{"formula": "rhombohedral magnesium zinc tin oxide (MgZnSn2O6)", "sg": "#146", "xc": "rigid-ion Morse (force field)", "atomic volume [Å^3/atom]": 11.3}
{"formula": "tetragonal hafnium tantalum niobium carbide (Hf2TaNbC4)", "sg": "#139", "xc": "DFT (PBE)", "atomic volume [Å^3/atom]": 11.8}
{"formula": "monoclinic MoSeS", "sg": "#12", "case": "+1% (100) biaxial strain", "xc": "SevenNet-0+D3(BJ) (machine-learned potential)", "atomic volume [Å^3/atom]": 19.1}
{"formula": "tetragonal PbCs2GeI6", "sg": "#123", "case": "at 1.5 GPa", "xc": "PET-OMat-S+D3(BJ) (machine-learned potential)", "atomic volume [Å^3/atom]": 42.9}
{"formula": "orthorhombic VGeSi", "sg": "#43", "xc": "SevenNet-l3i5 (machine-learned potential)", "atomic volume [Å^3/atom]": 13.8}
{"formula": "Mg3ZnO4", "sg": "R-3m", "xc": "DFT (PBEsol)", "atomic volume [Å^3/atom]": 9.7}
{"formula": "Ba2TiMnO6", "sg": "P4/mmm", "xc": "DFT (PBEsol)", "remark": "not the ground state", "atomic volume [Å^3/atom]": 12.2}
{"formula": "monoclinic Sn4S5Se3", "sg": "#8", "case": "-1.5% (001) biaxial strain", "xc": "DFT (PBE)", "atomic volume [Å^3/atom]": 25.6}